Computed values

| Formula | Symmetry | System | Method | Remark | Result |
|---|---|---|---|---|---|
| Ag3Cu2 | R-3m | (11-20) surface, 11.1 Å film | DFT-r2SCAN | - | nearest-neighbor distance averaged over all atoms 2.568 Å; film thickness measured between the outermost atomic centers 10.22 Å; closest atom–atom distance 2.372 Å |
| ScNb2B4 | Immm | (010) surface, 8.4 Å film | DFT-r2SCAN | - | nearest-neighbor distance averaged over all atoms 2.055 Å; film thickness measured between the outermost atomic centers 6.893 Å; closest atom–atom distance 1.795 Å |
| Fe-Pt-Pd compound Fe₃Pt₂Pd | #10 | (001) slab, 6.5 Å thick | DFT-PBEsol | - | nearest-neighbor distance averaged over all atoms 2.600 Å; film thickness measured between the outermost atomic centers 4.285 Å; closest atom–atom distance 2.592 Å |
| RhCo5Ni2 | Pmmn | (100) surface, 8.1 Å film | DFT-PBEsol | - | nearest-neighbor distance averaged over all atoms 2.424 Å; film thickness measured between the outermost atomic centers 6.113 Å; closest atom–atom distance 2.399 Å |
| Nb-Ir compound NbIr₂ | #141 | (001) slab, 12.0 Å thick | DFT-r2SCAN | - | nearest-neighbor distance averaged over all atoms 2.721 Å; film thickness measured between the outermost atomic centers 9.961 Å; closest atom–atom distance 2.700 Å |
| Ir-Al compound IrAl₃ | #194 | (0001) slab, 11.6 Å thick | DFT-r2SCAN | - | nearest-neighbor distance averaged over all atoms 2.501 Å; film thickness measured between the outermost atomic centers 10.20 Å; closest atom–atom distance 2.465 Å |
| Ti-Nb-V compound TiNbV | #129 | (110) slab, 8.9 Å thick | DFT-r2SCAN | - | nearest-neighbor distance averaged over all atoms 2.552 Å; film thickness measured between the outermost atomic centers 6.802 Å; closest atom–atom distance 2.331 Å |
| Fr5Br4I | Immm | (100) surface, 5.2 Å film | DFT-HSE06 | - | nearest-neighbor distance averaged over all atoms 3.537 Å; film thickness measured between the outermost atomic centers 2.824 Å; closest atom–atom distance 3.495 Å |
| Ba-La-Au compound Ba₂LaAu | #99 | (110) slab, 5.5 Å thick | DFT-r2SCAN | - | nearest-neighbor distance averaged over all atoms 3.362 Å; film thickness measured between the outermost atomic centers 3.208 Å; closest atom–atom distance 2.872 Å |
| LaAgO (lanthanum silver oxide) | #129 | (100) slab, 8.0 Å thick | DFT-r2SCAN | - | nearest-neighbor distance averaged over all atoms 2.459 Å; film thickness measured between the outermost atomic centers 6.151 Å; closest atom–atom distance 2.266 Å |
| Ca-Mg compound CaMg₃ | #194 | (101̄1) slab, 3.9 Å thick | DFT-r2SCAN | - | nearest-neighbor distance averaged over all atoms 3.109 Å; film thickness measured between the outermost atomic centers 2.673 Å; closest atom–atom distance 2.976 Å |
| MnAgZn | P4/nmm | (110) surface, 5.9 Å film | DFT-r2SCAN | - | nearest-neighbor distance averaged over all atoms 2.484 Å; film thickness measured between the outermost atomic centers 4.173 Å; closest atom–atom distance 2.124 Å |
| WRu2Al | P4/mmm | (110) surface, 6.3 Å film | DFT-r2SCAN | - | nearest-neighbor distance averaged over all atoms 2.569 Å; film thickness measured between the outermost atomic centers 4.646 Å; closest atom–atom distance 2.545 Å |
| RbSbS2 | P-1 | (010) surface, 9.2 Å film | DFT-HSE06 | - | nearest-neighbor distance averaged over all atoms 2.619 Å; film thickness measured between the outermost atomic centers 8.551 Å; closest atom–atom distance 2.306 Å |
| La-Pd-Cu-Al compound La₃Pd₂CuAl₃ | #189 | (101̄0) slab, 6.3 Å thick | DFT-r2SCAN | - | nearest-neighbor distance averaged over all atoms 2.746 Å; film thickness measured between the outermost atomic centers 5.024 Å; closest atom–atom distance 2.631 Å |
| MgIrGe (magnesium iridium germanide) | #189 | (101̄0) slab, 11.4 Å thick | DFT-r2SCAN | - | nearest-neighbor distance averaged over all atoms 2.536 Å; film thickness measured between the outermost atomic centers 10.38 Å; closest atom–atom distance 2.429 Å |
| Mn2CrCGe | I4/mcm | (100) surface, 5.2 Å film | DFT-PBEsol | doubtful | nearest-neighbor distance averaged over all atoms 1.971 Å; film thickness measured between the outermost atomic centers 4.216 Å; closest atom–atom distance 1.815 Å |
| AlZnNO | #29 | (100) slab, 5.5 Å thick | DFT-HSE06 | - | nearest-neighbor distance averaged over all atoms 1.783 Å; film thickness measured between the outermost atomic centers 3.977 Å; closest atom–atom distance 1.719 Å |
| Ta-Sn compound TaSn₂ | #180 | (0001) slab, 12.3 Å thick | DFT-r2SCAN | - | nearest-neighbor distance averaged over all atoms 2.826 Å; film thickness measured between the outermost atomic centers 10.33 Å; closest atom–atom distance 2.739 Å |
| AlB2-type chromium diboride | #191 | (112̄0) slab, 7.4 Å thick | DFT-PBEsol | - | nearest-neighbor distance averaged over all atoms 1.865 Å; film thickness measured between the outermost atomic centers 6.069 Å; closest atom–atom distance 1.681 Å |
| PtSnSSe₃ | #8 | isolated sheet, 2L | HSE06+D3 | - | nearest-neighbor distance averaged over all atoms 2.477 Å; separation of the outermost nuclei along the surface normal 8.776 Å; average spacing between adjacent layers 5.907 Å |
| ordered Ta₀.₅Nb₁.₅C | #31 | (100) slab, 7.7 Å thick | DFT-r2SCAN | - | nearest-neighbor distance averaged over all atoms 2.122 Å; film thickness measured between the outermost atomic centers 6.186 Å; closest atom–atom distance 2.045 Å |
| Sc-Pd-Ag compound Sc₄PdAg₃ | #123 | (110) slab, 7.1 Å thick | DFT-r2SCAN | - | nearest-neighbor distance averaged over all atoms 2.829 Å; film thickness measured between the outermost atomic centers 4.832 Å; closest atom–atom distance 2.655 Å |
| Hf-Pd-In compound HfPd₄In₃ | #139 | (100) slab, 6.9 Å thick | DFT-r2SCAN | - | nearest-neighbor distance averaged over all atoms 2.760 Å; film thickness measured between the outermost atomic centers 5.068 Å; closest atom–atom distance 2.685 Å |